According to r²SCAN, BaRhBiO₆ (space group P312, #149) has a maximum atom-resolved spin moment of 1.074 Bohr magnetons.